{"formula": "aqueous cleavage of the Hf-O bond of Hf(OH)3-OZr(OH)3 (a cluster model of doped or mixed HfO2) by HCl", "case": "via initial addition of the incoming ligand to the metal, 1 M etchant as a preformed complex, 3 added explicit waters", "xc": "r²SCAN-D4/SMD//B3LYP-D4", "remark": "this method missed its lab check; the change with temperature is unreliable; the metal has fewer neighbors than in many solids, so may react far more easily than its film; the metal may hold too few waters; ωB97M-V's barriers on metals are below measured ones; forms with a further bridge, which can be much lower, were left out", "log10(k_Eyring/s⁻¹) per bond at 80 °C with 1 mol/L pre-associated etchant": 5.1}
{"formula": "single magnesium adatom on a bare AlN(10-10) surface", "xc": "transition-state theory on PBEsol with r²SCAN+rVV10's prefactor", "remark": "the same calculation in r2SCAN+rVV10 missed its lab check on barriers; only a scale, as the barrier is under 3 kT", "single-path hopping rate in the most favourable direction at 250 °C [s⁻¹]": 2.5e+11, "single-path hopping rate in the most favourable direction at 400 °C [s⁻¹]": 4.6e+11}
{"formula": "third transition state in the aqueous cleavage of the Ge-Si bond of Ge(OH)2-Si on an edge of a ten-atom cage cut from silicon and capped with H, as on a (100) face, with Si elsewhere (a cluster model of SiGe) by HF", "case": "3 further explicit waters, etchant at 1 mol/L, associative path; at this point: 2 H transfers", "xc": "B3LYP-D4/C-PCM", "Ge–Si distance to the leaving group [Å]": 4.168, "unsigned wavenumber of the imaginary mode [cm^-1]": 1226}
{"formula": "amorphous Ga-Zn oxide (Ga:Zn = 2:1)", "case": "Ga atom (bonded to 5 O; 2.48 Å from the defect) at interstitial H (charge +1; as a hydroxyl; nearest metals Ga at 2.5 Å, Ga at 2.6 Å, Ga at 2.7 Å, Zn at 2.9 Å and Ga at 2.9 Å)", "xc": "LAK on r²SCAN geometries", "remark": "such values missed their lab check; a learned potential made the glass; includes a lasting rearrangement of the glass", "⁷¹Ga quadrupole coupling constant (C_Q) [MHz]": 10.4}
{"formula": "the gas-phase protolysis Ru(C2H5)Cp(CO)2 + CH3SH → Ru(C2H5)(CH3S)(CO)2 + CpH", "xc": "PBE0-D3(BJ)//ωB97X-D3(BJ)", "remark": "the same calculation in ωB97M-V missed its lab check on activation energies; the saddle lies below the separated products; part of the path wasn't followed, so the barrier may be higher", "activation enthalpy ΔH‡ at 298 K for the singlet pathway from isolated reactants [kJ/mol]": 90.2}
{"formula": "Rh(CH2CHCH2)2* on N-precovered Rh(111), 3.8 N nm⁻²", "case": "lateral cell area: 1.57 nm²", "xc": "rev-vdW-DF2", "shortest adsorbate-surface Rh-Rh bond length [Å]": 2.49, "closest C(ads)–Rh(surf) contact [Å]": 2.10, "max. Rh-C bond length (adsorbate) [Å]": 2.21, "longest carbon-carbon bond length in the adsorbate [Å]": 1.47}
{"formula": "the reactant complex of the gas-phase ligand exchange HfH2Cl2 + AlH3 → HfH3Cl + AlH2Cl", "case": "singlet", "xc": "ωB97M-V//ωB97X-D3(BJ)", "remark": "not checked against measurements", "relative enthalpy at 298 K (vs. separated reactants) [kJ/mol]": -164.5}
{"formula": "a Si vacancy near the interface of Si4O5N2 on Si(001)", "case": "0.6 Å into the Si from interface 2, at a site bonded to 2 O + 2 Si", "xc": "HSE06", "remark": "one site in one model; a nearby site is lower; a lower state of another sort isn't counted; the defect moves or rebonds away from this site; includes a wider rearrangement of the stack; its rebonding leaves an atom further out short of a bond; this method missed its lab check; includes rebonding", "total mass-weighted displacement, 0/-2 [amu^½ Å]": 19.8}
{"formula": "interstitial O near the a-SiO2/a-InGaZnO4 interface", "case": "host a-SiO2, depth from interface 1: 1.8 Å, bonded neighbors: 2 Si at q = +2, 2 Si at q = -2", "xc": "HSE06", "remark": "one site in one model; a metastable level; this method missed its lab check", "thermodynamic charge-state transition energy (-1/-2) measured from the valence band top of amorphous SiO2 [eV]": 2.69, "E_CBM(a-SiO2) − ε(-1/-2) [eV]": 4.78}
{"formula": "S in place of one Si atom 1.6 Å below the Ni/Si-terminated NiSi(010) surface", "case": "axes b < a < c", "xc": "rev-vdW-DF2", "remark": "metastable, as the impurity lies lower away from the site", "vertical position of S above the clean surface's outermost atoms [Å]": -1.57, "off-center displacement of S [Å]": 0.08, "minimum S–Ni interatomic distance [Å]": 2.18, "Bader net atomic charge Q(S) [e]": -0.54, "maximal displacement magnitude among host atoms [Å]": 0.13}
{"formula": "monoclinic hafnium(IV) oxide", "sg": "P21/c, #14", "case": "Sr_Hf–Nb_Hf center, charge -2, spin 1/2, about C1 symmetry, nucleus: Sr with 7 O at 2.29 to 2.47 Å, part of the defect, 3.31 Å from the atom with the most spin", "xc": "HSE06", "⁸⁷Sr quadrupolar coupling constant CQ [MHz]": 40.1, "η_EFG": 0.77, "net unpaired spin inside the atomic Voronoi polyhedron [electrons]": 0.000}
{"formula": "Al vacancy near the interface of a SiO2 layer on the polar faces of Al0.25Ga0.75N", "case": "depth 3.1 Å into Al0.25Ga0.75N from interface 1 (metal-face Al0.25Ga0.75N(0001)/SiO2 interface), bonded to 4 N", "xc": "HISS", "remark": "one site in one model; the defect moves or rebonds away from this site; not converged with the cell's size; an unsure charge correction; the same calculation in HSE06 missed its lab check", "effective correlation energy U for defect charge q = +3 [eV]": 0.80}